First-principles data

amorphous SiO2 bearing 4.1 OH groups per square nanometer, Cl atom (in Cl2Ta; bonded to Ta; accepting an H bond from O) of the adsorbed product of the step O-H* + (O)2TaCl3* → (O)3TaCl2* + HCl (earlier: TaCl5 binds at O-H and loses Cl as HCl, then the grafted group loses Cl as HCl to another O-H), coverage 0.69 per nm² / r2SCAN ΔSCF on r2SCAN+rVV10 geometries (remark: not checked against measurements; one small patch, and a learned potential made the glass; the surface is metastable, as it has a lower form; the product may have lower forms) / E_B(Cl 2p3/2) minus mean E_B of the 5 Cl bonded to Ta in gaseous TaCl5: -1.01 eV / Cl 2p3/2 initial-state CLS relative to the Cl bonded to Ta in the free TaCl5 molecule, mean of 5 such atoms: -0.61 eV / final-state relaxation contribution to the Cl 2p3/2 core-level binding-energy shift vs. gaseous TaCl5 (Cl bonded to Ta, mean over 5 such atoms): -0.40 eV
monoclinic hafnia, Ca_Hf-C_O associate, in its lowest form at each charge / hybrid DFT (HSE06) (remark: the supercell may bias an open shell's anisotropy; not checked against measurements) / slope of defect formation energy vs. (001) biaxial tensile strain, charge state -1, Fermi level at VBM: -304 meV/% / first derivative of the defect formation energy with respect to tensile strain, [100] uniaxial stress, q = -1, Fermi level pinned at the top of the valence band: -153 meV/%